Computed values

rocksalt rubidium chloride [No. 225], (001) slab, 16.3 Å thick; PBEsol; calculated smallest direct gap: 4.795 eV; vs lab value: bulk RbCl (rocksalt, Fm-3m): band gap 8.2 eV (80 K, direct, Γ15(3/2)-Γ1 interband threshold, optical absorption)
trigonal Cs2MgCdBr6 [No. 164]; PBEsol; calculated smallest direct gap: 3.242 eV
rhombohedral NaInS2 [No. 166], (11-20) slab, 7.6 Å thick; HSE06@PBE; calculated smallest direct gap: 3.282 eV
MgCdZnO3 [P3m1]; r²SCAN; calculated smallest direct gap: 1.568 eV